KYCu2P2 (P-3m1); TASK; theoretical band gap: 0.0 eV
HfTi5N6 (C2/m); r2SCAN; shear modulus: 188 GPa; Young's modulus: 462 GPa
Bi4CdS7 (P-3m1); HSE06; theoretical least direct gap: 1.35 eV
Ba4Mn2O7 (Cmce); r2SCAN; theoretical band gap: 2.0 eV